Calculated properties

compound; method; remark; FM stabilisation energy against the most favourable competing order [meV per magnetic atom]
γ-iron(II) orthosilicate; r2SCAN+U; the magnetic order is undecided; -3